Simulation summary

Formula & System & Method & Remark & ΔEf(q = 0) with the Fermi energy at the VBM [eV] \\
\hline
3R-MoS₂ & molybdenum-site cerium, at the chemical-potential limit giving the lowest formation energy, Δμ(Ce) = -6.04 eV, Δμ(Mo) = -2.77 eV (elemental references) & r²SCAN+rVV10 with HSE06 band edges & not converged with the cell's size; a lower state may be missing; not checked against measurements & 4.40 \\